Calculations on Rh(acac)(CO)<sub>2</sub>* = Rh(acac)(CO)* + CO* on Zn-covered Rh(111), 15.9 Zn per nm² (1.57 nm² cell, acac: acetylacetonate) with RPBE//rev-vdW-DF2 (remark: it binds differently on the clean surface) yield a transition-state destabilisation relative to the clean surface, both energies referenced to the gas (positive = less stable) of 1.82 eV.
Calculations on the dissociation of adsorbed H<sub>2</sub> into 2 H adatoms on Ir(111) with NH preadsorbed at 7.8 nm⁻² (1.03 nm² cell) with r²SCAN+rVV10//rev-vdW-DF2 (remark: the same calculation in rev-vdW-DF2 missed its lab check on clean surfaces' barriers; the layer has a lower arrangement that the search missed; the barrier may be too high, as the path starts above the reactants' lowest state; counts from the reactant's rearranged layer; the top may be too high, as its layer is in a higher form than the reactant's; the saddle is mainly another motion than the bond's breaking; the clean surface's value is doubtful) yield a transition-state destabilisation relative to the clean surface, both energies referenced to the gas (positive = less stable) of 0.55 eV.
Calculations on the reaction Ti(N(CH3)2)3(Cp)* → Ti(N(CH3)2)3* + (Cp)* on Si-terminated C54-TiSi2(111) precovered with 4.4 I per nm² (1.82 nm² cell) with RPBE//rev-vdW-DF2 (remark: the layer rearranges into a higher form than its reference, and a lower one may exist; only an estimate, as no saddle converged; it binds differently on the clean surface) yield a transition-state destabilisation relative to the clean surface, both energies referenced to the gas (positive = less stable) of 1.74 eV.
Calculations on the reaction Pt(CH3)3(Cp)* → Pt(cyclo[CCHCHCHCH])(CH3)3* + H* on Si-terminated PtSi(011) (axes b < a < c) precovered with 5.7 I per nm² (1.58 nm² cell) with r²SCAN+rVV10//rev-vdW-DF2 (remark: the same calculation in rev-vdW-DF2 missed its lab check on clean surfaces' barriers; the layer rearranges into a higher form than its reference, and a lower one may exist; it binds differently on the clean surface) yield a transition-state destabilisation relative to the clean surface, both energies referenced to the gas (positive = less stable) of 1.86 eV.